LDA+U gives monoclinic BaSr2NiO4 (space group C2/c) (remark: doubtful: it includes the strain energy of another functional's geometry) an enthalpy of mixing ΔH_mix from the R-3c end members Ba3NiO4 and Sr3NiO4 of 19.61 meV per atom.